formula  functional  remark  Gibbs free energy change on adsorption (harmonic) at 200 °C and 10 Pa [eV]  Gibbs free energy change on adsorption (harmonic) at 300 °C and 10 Pa [eV]  Gibbs free energy change on adsorption (harmonic) at 400 °C and 10 Pa [eV]
CH$_{2}$CHCCH adsorbed on the Mo(111) surface  optB88-vdW//rev-vdW-DF2  the same calculation in rev-vdW-DF2 missed its lab check on binding energies  -2.42  -2.12  -1.82
SiH$_{3}$Cl adsorbed on Si-terminated t-MoSi$_{2}$(112)  r²SCAN+rVV10//rev-vdW-DF2  the same calculation in rev-vdW-DF2 missed its lab check on binding energies  0.73  0.94  1.15
SiI$_{2}$ on the Ni/Si-terminated NiSi(010) surface (b < a < c setting)  r²SCAN+rVV10//rev-vdW-DF2  the same calculation in rev-vdW-DF2 missed its lab check on binding energies  -2.22  -1.95  -1.68
C$_{2}$H$_{2}$ on the Si-terminated C49-TiSi$_{2}$(021) surface (a < c < b)  r²SCAN+rVV10//rev-vdW-DF2  the same calculation in rev-vdW-DF2 missed its lab check on binding energies  -1.33  -1.06  -0.80